First-principles data

Calculations on MoRuCo2 [P4/mmm] with DFT (PBEsol) yield a resistivity times mean free path, ρλ (mean over directions) of 8.694 10⁻¹⁶ Ω m², a resistivity times mean free path, ρλ (in the basal plane) of 10.22 10⁻¹⁶ Ω m², a resistivity times mean free path, ρλ (along c) of 6.695 10⁻¹⁶ Ω m², a Poisson's ratio (Hill average) of 0.265, a longitudinal speed of sound in a polycrystal of 6.971 km/s and a transverse speed of sound in a polycrystal of 3.943 km/s.

Calculations on PtAgCu2 [I-4m2] with r2SCAN meta-GGA yield a resistivity times mean free path, ρλ (mean over directions) of 9.441 10⁻¹⁶ Ω m², a resistivity times mean free path, ρλ (in the basal plane) of 9.466 10⁻¹⁶ Ω m², a resistivity times mean free path, ρλ (along c) of 9.393 10⁻¹⁶ Ω m² and a Poisson's ratio (Hill average) of 0.409.

With DFT (PBEsol), we obtain for TiAgCuAl [P4mm] a resistivity times mean free path, ρλ (mean over directions) of 9.574 10⁻¹⁶ Ω m², a resistivity times mean free path, ρλ (in the basal plane) of 9.005 10⁻¹⁶ Ω m², a resistivity times mean free path, ρλ (along c) of 10.96 10⁻¹⁶ Ω m², a Poisson's ratio (Hill average) of 0.322, a longitudinal speed of sound in a polycrystal of 5.369 km/s and a transverse speed of sound in a polycrystal of 2.753 km/s.

With DFT (PBEsol), we obtain for HfWSi [P3m1] a resistivity times mean free path, ρλ (mean over directions) of 18.47 10⁻¹⁶ Ω m², a resistivity times mean free path, ρλ (in the basal plane) of 15.05 10⁻¹⁶ Ω m², a resistivity times mean free path, ρλ (along c) of 33.86 10⁻¹⁶ Ω m², a Poisson's ratio (Hill average) of 0.396, a longitudinal speed of sound in a polycrystal of 4.154 km/s and a transverse speed of sound in a polycrystal of 1.722 km/s.

Calculations on IrCu [P-6m2] with DFT (PBEsol) yield a resistivity times mean free path, ρλ (mean over directions) of 6.391 10⁻¹⁶ Ω m², a resistivity times mean free path, ρλ (in the basal plane) of 5.924 10⁻¹⁶ Ω m², a resistivity times mean free path, ρλ (along c) of 7.590 10⁻¹⁶ Ω m², a Poisson's ratio (Hill average) of 0.339, a longitudinal speed of sound in a polycrystal of 4.921 km/s and a transverse speed of sound in a polycrystal of 2.429 km/s.

Calculations on TiMo3 [P4/mmm] with DFT (PBEsol) yield a resistivity times mean free path, ρλ (mean over directions) of 6.199 10⁻¹⁶ Ω m², a resistivity times mean free path, ρλ (in the basal plane) of 6.330 10⁻¹⁶ Ω m², a resistivity times mean free path, ρλ (along c) of 5.951 10⁻¹⁶ Ω m², a Poisson's ratio (Hill average) of 0.347, a longitudinal speed of sound in a polycrystal of 6.127 km/s and a transverse speed of sound in a polycrystal of 2.962 km/s.

With DFT (PBEsol), we obtain for TaCoCuAl [P4mm] a resistivity times mean free path, ρλ (mean over directions) of 11.54 10⁻¹⁶ Ω m², a resistivity times mean free path, ρλ (in the basal plane) of 8.899 10⁻¹⁶ Ω m², a resistivity times mean free path, ρλ (along c) of 28.34 10⁻¹⁶ Ω m², a Poisson's ratio (Hill average) of 0.300, a longitudinal speed of sound in a polycrystal of 5.370 km/s and a transverse speed of sound in a polycrystal of 2.868 km/s.

With DFT (PBEsol), we obtain for scandium monosulfide [P6_3/mmc] a resistivity times mean free path, ρλ (mean over directions) of 13.43 10⁻¹⁶ Ω m², a resistivity times mean free path, ρλ (in the basal plane) of 16.43 10⁻¹⁶ Ω m², a resistivity times mean free path, ρλ (along c) of 9.841 10⁻¹⁶ Ω m², a Poisson's ratio (Hill average) of 0.241, a longitudinal speed of sound in a polycrystal of 7.365 km/s and a transverse speed of sound in a polycrystal of 4.304 km/s.

Calculations on NbSiC2 [P-4m2] with DFT (PBEsol) yield a resistivity times mean free path, ρλ (mean over directions) of 10.00 10⁻¹⁶ Ω m², a resistivity times mean free path, ρλ (in the basal plane) of 8.847 10⁻¹⁶ Ω m², a resistivity times mean free path, ρλ (along c) of 13.53 10⁻¹⁶ Ω m², a Poisson's ratio (Hill average) of 0.405, a longitudinal speed of sound in a polycrystal of 7.131 km/s and a transverse speed of sound in a polycrystal of 2.851 km/s.

With DFT (PBEsol), we obtain for TiTaW2 [P4mm] a resistivity times mean free path, ρλ (mean over directions) of 5.687 10⁻¹⁶ Ω m², a resistivity times mean free path, ρλ (in the basal plane) of 5.157 10⁻¹⁶ Ω m², a resistivity times mean free path, ρλ (along c) of 7.158 10⁻¹⁶ Ω m², a Poisson's ratio (Hill average) of 0.344, a longitudinal speed of sound in a polycrystal of 4.583 km/s and a transverse speed of sound in a polycrystal of 2.232 km/s.

Calculations on TiMo2 [P-3m1] with DFT (PBEsol) yield a resistivity times mean free path, ρλ (mean over directions) of 6.648 10⁻¹⁶ Ω m², a resistivity times mean free path, ρλ (in the basal plane) of 6.628 10⁻¹⁶ Ω m², a resistivity times mean free path, ρλ (along c) of 6.687 10⁻¹⁶ Ω m², a Poisson's ratio (Hill average) of 0.349, a longitudinal speed of sound in a polycrystal of 6.006 km/s and a transverse speed of sound in a polycrystal of 2.894 km/s.

Calculations on WSiC2 [P3m1] with DFT (PBEsol) yield a resistivity times mean free path, ρλ (mean over directions) of 17.12 10⁻¹⁶ Ω m², a resistivity times mean free path, ρλ (in the basal plane) of 16.86 10⁻¹⁶ Ω m², a resistivity times mean free path, ρλ (along c) of 17.68 10⁻¹⁶ Ω m², a Poisson's ratio (Hill average) of 0.296, a longitudinal speed of sound in a polycrystal of 6.708 km/s and a transverse speed of sound in a polycrystal of 3.612 km/s.

With DFT (PBEsol), we obtain for TiCuAl2 [P4/mmm] a resistivity times mean free path, ρλ (mean over directions) of 12.96 10⁻¹⁶ Ω m², a resistivity times mean free path, ρλ (in the basal plane) of 15.31 10⁻¹⁶ Ω m², a resistivity times mean free path, ρλ (along c) of 9.908 10⁻¹⁶ Ω m², a Poisson's ratio (Hill average) of 0.235, a longitudinal speed of sound in a polycrystal of 6.986 km/s and a transverse speed of sound in a polycrystal of 4.112 km/s.

Calculations on TaMoCAs [P3m1] with DFT (PBEsol) yield a resistivity times mean free path, ρλ (mean over directions) of 23.41 10⁻¹⁶ Ω m², a resistivity times mean free path, ρλ (in the basal plane) of 27.62 10⁻¹⁶ Ω m², a resistivity times mean free path, ρλ (along c) of 17.94 10⁻¹⁶ Ω m², a Poisson's ratio (Hill average) of 0.264, a longitudinal speed of sound in a polycrystal of 6.206 km/s and a transverse speed of sound in a polycrystal of 3.515 km/s.

Calculations on TaVC2 [P-6m2] with DFT (PBEsol) yield a resistivity times mean free path, ρλ (mean over directions) of 6.676 10⁻¹⁶ Ω m², a resistivity times mean free path, ρλ (in the basal plane) of 5.518 10⁻¹⁶ Ω m², a resistivity times mean free path, ρλ (along c) of 11.50 10⁻¹⁶ Ω m², a Poisson's ratio (Hill average) of 0.316, a longitudinal speed of sound in a polycrystal of 6.716 km/s and a transverse speed of sound in a polycrystal of 3.483 km/s.

With r2SCAN meta-GGA, we obtain for Ru2RhPt [P4mm] a resistivity times mean free path, ρλ (mean over directions) of 4.546 10⁻¹⁶ Ω m², a resistivity times mean free path, ρλ (in the basal plane) of 3.897 10⁻¹⁶ Ω m², a resistivity times mean free path, ρλ (along c) of 6.816 10⁻¹⁶ Ω m², a Poisson's ratio (Hill average) of 0.262, a longitudinal speed of sound in a polycrystal of 5.981 km/s and a transverse speed of sound in a polycrystal of 3.395 km/s.

With r2SCAN meta-GGA, we obtain for WMoGe [R3m] a resistivity times mean free path, ρλ (mean over directions) of 14.44 10⁻¹⁶ Ω m², a resistivity times mean free path, ρλ (in the basal plane) of 13.60 10⁻¹⁶ Ω m², a resistivity times mean free path, ρλ (along c) of 16.46 10⁻¹⁶ Ω m², a Poisson's ratio (Hill average) of 0.388, a longitudinal speed of sound in a polycrystal of 4.614 km/s and a transverse speed of sound in a polycrystal of 1.971 km/s.

Calculations on Ir3Cu [P-6m2] with DFT (PBEsol) yield a resistivity times mean free path, ρλ (mean over directions) of 5.600 10⁻¹⁶ Ω m², a resistivity times mean free path, ρλ (in the basal plane) of 5.277 10⁻¹⁶ Ω m², a resistivity times mean free path, ρλ (along c) of 6.381 10⁻¹⁶ Ω m², a Poisson's ratio (Hill average) of 0.311, a longitudinal speed of sound in a polycrystal of 5.037 km/s and a transverse speed of sound in a polycrystal of 2.638 km/s.

With DFT (PBEsol), we obtain for WAlN2 [P3m1] a resistivity times mean free path, ρλ (mean over directions) of 11.82 10⁻¹⁶ Ω m², a resistivity times mean free path, ρλ (in the basal plane) of 16.11 10⁻¹⁶ Ω m², a resistivity times mean free path, ρλ (along c) of 7.717 10⁻¹⁶ Ω m², a Poisson's ratio (Hill average) of 0.322, a longitudinal speed of sound in a polycrystal of 6.571 km/s and a transverse speed of sound in a polycrystal of 3.365 km/s.

With DFT (PBEsol), we obtain for MoTaW2 [P4/mmm] a resistivity times mean free path, ρλ (mean over directions) of 9.866 10⁻¹⁶ Ω m², a resistivity times mean free path, ρλ (in the basal plane) of 9.966 10⁻¹⁶ Ω m², a resistivity times mean free path, ρλ (along c) of 9.672 10⁻¹⁶ Ω m², a Poisson's ratio (Hill average) of 0.305, a longitudinal speed of sound in a polycrystal of 5.206 km/s and a transverse speed of sound in a polycrystal of 2.757 km/s.

With DFT (PBEsol), we obtain for MoVC2 [R3m] a resistivity times mean free path, ρλ (mean over directions) of 8.922 10⁻¹⁶ Ω m², a resistivity times mean free path, ρλ (in the basal plane) of 8.837 10⁻¹⁶ Ω m², a resistivity times mean free path, ρλ (along c) of 9.096 10⁻¹⁶ Ω m², a Poisson's ratio (Hill average) of 0.406, a longitudinal speed of sound in a polycrystal of 7.025 km/s and a transverse speed of sound in a polycrystal of 2.795 km/s.

With DFT (PBEsol), we obtain for TaMo2 [I4/mmm] a resistivity times mean free path, ρλ (mean over directions) of 8.715 10⁻¹⁶ Ω m², a resistivity times mean free path, ρλ (in the basal plane) of 8.320 10⁻¹⁶ Ω m², a resistivity times mean free path, ρλ (along c) of 9.628 10⁻¹⁶ Ω m², a Poisson's ratio (Hill average) of 0.304, a longitudinal speed of sound in a polycrystal of 5.670 km/s and a transverse speed of sound in a polycrystal of 3.007 km/s.

Calculations on IrRhAl2 [P3m1] with r2SCAN meta-GGA yield a resistivity times mean free path, ρλ (mean over directions) of 8.104 10⁻¹⁶ Ω m², a resistivity times mean free path, ρλ (in the basal plane) of 6.086 10⁻¹⁶ Ω m², a resistivity times mean free path, ρλ (along c) of 24.06 10⁻¹⁶ Ω m², a Poisson's ratio (Hill average) of 0.324, a longitudinal speed of sound in a polycrystal of 5.184 km/s and a transverse speed of sound in a polycrystal of 2.643 km/s.

Calculations on PdCuSn2 [P-3m1] with DFT (PBEsol) yield a resistivity times mean free path, ρλ (mean over directions) of 10.26 10⁻¹⁶ Ω m², a resistivity times mean free path, ρλ (in the basal plane) of 9.372 10⁻¹⁶ Ω m², a resistivity times mean free path, ρλ (along c) of 12.64 10⁻¹⁶ Ω m², a Poisson's ratio (Hill average) of 0.352, a longitudinal speed of sound in a polycrystal of 4.142 km/s and a transverse speed of sound in a polycrystal of 1.981 km/s.